Task: estimate the vdW-DF2 result for adsorbed SiH₂Cl₂ on bare Re(0001) (molecular adsorbate, areal density 0.95 nm⁻²) (remark: partly dissociated, with a bond stretched by over 18%; at best metastable, as a reacted form is lower in r2SCAN+rVV10).
Answer: shortest bond from adsorbate Si to surface Re 2.51 Å